1. HfNbV2O8 [P2/m]: CHGNet 0.3.0 (machine-learned potential) lowest ω_opt(Γ) (< 0 if imaginary) -529.6 cm^-1
2. rock-salt zirconium mononitride, uniaxial strain ε = +0.75% along [001]: MACE-MPA-0 (machine-learned potential) lowest ω_opt(Γ) (< 0 if imaginary) 400.0 cm^-1
3. Ge3 Sn1 [P6̄m2]: GFN1-xTB (tight binding) lowest ω_opt(Γ) (< 0 if imaginary) 28.68 cm^-1
4. TiPBr [P-6m2], +0.75% biaxial strain in the (0001) plane: vdW-DF2 lowest ω_opt(Γ) (< 0 if imaginary) 14.79 cm^-1
5. C3 Ta2 W1 [Cmcm]: PET-OMat-S (machine-learned potential) lowest ω_opt(Γ) (< 0 if imaginary) 77.75 cm^-1
6. Ge3 Si1 [C2/m], uniaxial strain ε = +1% along [001]: Tersoff (force field) lowest ω_opt(Γ) (< 0 if imaginary) 112.9 cm^-1
7. Cl1 In1 P1 Ta1, 2D slab, +3% equibiaxial in-plane strain: MACE-MPA-0 (machine-learned potential) lowest ω_opt(Γ) (< 0 if imaginary) 21.15 cm^-1
8. Hf1 Mo1 S5 [I4mm]: GGA-PBE lowest ω_opt(Γ) (< 0 if imaginary) -48.79 cm^-1
9. TaP (tantalum monophosphide) [I4₁md]: GGA-PBEsol lowest ω_opt(Γ) (< 0 if imaginary) 144.0 cm^-1
10. In2PAs [P-4m2], +1% uniaxial strain along [001]: GGA-PBEsol lowest ω_opt(Γ) (< 0 if imaginary) 56.21 cm^-1
11. K3Cl2Br [P-6m2]: GGA-PBE lowest ω_opt(Γ) (< 0 if imaginary) 50.92 cm^-1, mean high-frequency relative permittivity 2.363
12. HfTiO₄ (hafnium titanate) [P2₁/c], uniaxial strain ε = +2% along [100]: r²SCAN lowest ω_opt(Γ) (< 0 if imaginary) -165.7 cm^-1
13. tetradymite-type Sb₂SeTe₂, +1.6% biaxial strain parallel to (0001), zero out-of-plane strain: PET-OMAD-S+D3(BJ) (machine-learned potential) lowest ω_opt(Γ) (< 0 if imaginary) 50.21 cm^-1
14. MgCr2S4 [Fd-3m], on the lattice of CdCr2S4: GGA-PBEsol lowest ω_opt(Γ) (< 0 if imaginary) 120.2 cm^-1
15. Nb1 W1 [Cmmm]: optB88-vdW lowest ω_opt(Γ) (< 0 if imaginary) 161.9 cm^-1
16. ZnSiSb2 [R3m]: PET-OMat-S (machine-learned potential) lowest ω_opt(Γ) (< 0 if imaginary) 35.14 cm^-1
17. As1 Bi3 Ga4 [Amm2]: SevenNet-l3i5 (machine-learned potential) lowest ω_opt(Γ) (< 0 if imaginary) 28.80 cm^-1
18. C1 Ge2 Pb1 Si2 [Imm2]: LDA lowest ω_opt(Γ) (< 0 if imaginary) 97.08 cm^-1
19. Co2Ni3Si10 [I4/mmm]: MACE-MPA-0 (machine-learned potential) lowest ω_opt(Γ) (< 0 if imaginary) 87.95 cm^-1
20. C5 Si4 Ta1 [R3m]: PET-OMAD-S (machine-learned potential) lowest ω_opt(Γ) (< 0 if imaginary) 65.44 cm^-1
21. P4 Tl1 Y3 Zn1 [P4̄3m]: GGA-PBE lowest ω_opt(Γ) (< 0 if imaginary) 50.86 cm^-1, mean high-frequency relative permittivity 8.436
22. ZnSiN2 [P3m1]: GGA-PBEsol lowest ω_opt(Γ) (< 0 if imaginary) 165.3 cm^-1
23. Cd1 S1 Se1 Zn1 [R3m], +0.5% biaxial strain parallel to (0001): Stillinger-Weber (force field) lowest ω_opt(Γ) (< 0 if imaginary) 93.50 cm^-1
24. Al1 As3 In3 P1 [Pm]: GGA-PBE lowest ω_opt(Γ) (< 0 if imaginary) 57.29 cm^-1